Calculated properties

InPS4 [I-4, No. 82] / r²SCAN / electron density of states mass 0.63 m_e / effective density of conduction states at 300 K 1.3e+19 per cm³ / distance to the next conduction band 0.34 eV / hole mass 1.1 m_e / hole density of states mass 1.7 m_e / effective density of valence states at 300 K 5.3e+19 per cm³
Tl4Sn5S12 [P-1] / r2SCAN+rVV10 / electron density of states mass 1.2 m_e / effective density of conduction states at 300 K 3.3e+19 per cm³ / distance to the next conduction band 0.05 eV / hole mass 2.4 m_e / hole density of states mass 2.2 m_e / effective density of valence states at 300 K 8.1e+19 per cm³
ZrPaN3 [C2/m, No. 12] / r²SCAN / electron density of states mass 1.1 m_e / effective density of conduction states at 300 K 2.9e+19 per cm³ / distance to the next conduction band 0.46 eV / hole mass 1.8 m_e / hole density of states mass 4.9 m_e / effective density of valence states at 300 K 2.7e+20 per cm³
CrAlZnS4 [Imma, No. 74] / r²SCAN / electron density of states mass 1.3 m_e / effective density of conduction states at 300 K 3.7e+19 per cm³ / distance to the next conduction band of its spin 0.00 eV / hole mass 1.1 m_e / hole density of states mass 1.2 m_e / effective density of valence states at 300 K 3.4e+19 per cm³
ZnPbRb2F6 [Fm-3m, No. 225] / r²SCAN / electron density of states mass 2.1 m_e / effective density of conduction states at 300 K 7.8e+19 per cm³ / distance to the next conduction band 1.19 eV / hole mass 0.93 m_e / hole density of states mass 2.4 m_e / effective density of valence states at 300 K 9.2e+19 per cm³
C10H8N14Zn [P-1] / r2SCAN+rVV10 / electron density of states mass 10 m_e / effective density of conduction states at 300 K 8.4e+20 per cm³ / distance to the next conduction band 0.00 eV / hole mass 26 m_e / hole density of states mass 13 m_e / effective density of valence states at 300 K 1.2e+21 per cm³
AgTeF5 [C2/c] / r²SCAN / electron density of states mass 6.2 m_e / effective density of conduction states at 300 K 3.9e+20 per cm³ / distance to the next conduction band 1.39 eV / hole mass 0.96 m_e / hole density of states mass 1.8 m_e / effective density of valence states at 300 K 6.1e+19 per cm³
FeLiCs3O4 [Cc, No. 9] / r2SCAN+U / electron density of states mass 8.5 m_e / effective density of conduction states at 300 K 6.2e+20 per cm³ / distance to the next conduction band of its spin 1.06 eV / hole mass 8.3 m_e / hole density of states mass 9.2 m_e / effective density of valence states at 300 K 7e+20 per cm³